Computed values

AlCsS2 (C2/c), under uniaxial strain of +2.4% in the [010] direction
functional: r2SCAN meta-GGA
volume per atom: 31.7 A^3/atom

InLiRbCsH6 (P3m1), +1.6% (0001) biaxial strain
functional: r2SCAN meta-GGA
volume per atom: 17.7 A^3/atom